{"formula": "InS", "sg": "P63/mmc, #194", "case": "nanosheet, 1-layer", "xc": "SevenNet-l3i5 (machine-learned potential)", "remark": "doubtful: it includes the strain energy of another functional's geometry", "heat of formation [eV atom⁻¹]": -0.55}